Within PBEsol ΔSCF on HSE06 geometries, a Si atom (bonded to 3 Si at 2.35 to 2.49 Å; 2.0 Å from the defect's centre; 7.8 Å into the Si from the interface) at a Si vacancy (charge 0; 8.8 Å into the Si from the interface) in a stack of SiO2 film on the Si(001) substrate in model 3 (remark: atoms' shifts narrowly missed their lab check; one small model of the interface; the frozen core made Si's shifts 12% too large in test molecules) is found to have a final-state contribution to the Si 2p core-level shift relative to the mean line inside defect-free Si of -0.42 eV.

A Si atom (bonded to 3 O at 1.66 to 1.76 Å and 2 C at 2.02 to 2.12 Å; bonded to the added C; 1.2 Å into the amorphous SiO2 from the interface at the C face (000-1) of 4H-SiC) at interstitial C (charge 0; 0.4 Å into the amorphous SiO2 from the interface at the C face (000-1) of 4H-SiC) in a stack of SiO2 on the {0001} faces of 4H-SiC (structural model 3) was studied in PBEsol ΔSCF on HSE06 geometries (remark: atoms' shifts narrowly missed their lab check; one small model of the interface; a lower structure may be missing; the frozen core made Si's shifts 12% too large in test molecules), where its final-state contribution to the Si 2p core-level shift relative to the same atom without the defect equals -0.30 eV.

Within r2SCAN ΔSCF, B on Ge's site next to interstitial H in zinc-blende SiGe (F-43m) (an ordered alloy, charge 0, atom: Si with 1 H at 1.62 Å, 3 Ge at 2.39 Å and 1 B at 2.97 Å, 1.6 Å from the defect) (remark: such values missed their lab check; one k-point can split like atoms by about 0.3 eV; the frozen core may make Si's shifts 10 to 20% too large; less sure, as charge may have moved towards the hole) is found to have a ΔEB(Si 2p) due to final-state effects (vs. the pristine host) of -0.05 eV.

A vacancy–arsenic defect pair (Vac_Si–As_Si) in alpha-quartz silicon(IV) oxide (P3_221) (charge -3, atom: Si with 5 O at 1.63 to 1.83 Å, 1.8 Å from the defect) was studied in r2SCAN ΔSCF (remark: such values missed their lab check; the frozen core may make Si's shifts 10 to 20% too large), where its ΔEB(Si 2p) due to final-state effects (vs. the pristine host) equals -0.21 eV.